First-principles data

optB88-vdW run on vanadium diselenide, free-standing 2D crystal, uniaxial Δa/a0 = -1%, with a the shortest lattice vector (remark: not the ground state) finished: work function φ = 5.20 eV
DFT-PBEsol run on orthorhombic Sb2WO6 [Aea2, No. 41] finished: hole eff. mass (directional harmonic avg.) = 1.841 m₀